Simulation summary

* titanium nitride (TiN) in Fm-3m, #225, using the InN cell parameters: PBEsol D(E) averaged from about 0.2 eV below to about 0.2 eV above EF 0.630 states/eV per atom, ⟨vF⟩ 5.175 10⁵ m/s, shear modulus (VRH average) 58.25 GPa, isotropic Young's modulus in the Voigt–Reuss–Hill (VRH) scheme 130.5 GPa, elastic tensor component C11 82.11 GPa, elastic tensor component C12 44.74 GPa [experimental value: unstrained TiN (NaCl type, Fm-3m): Young's modulus 390 GPa; unstrained TiN (cubic, Fm-3m): shear modulus 192 GPa]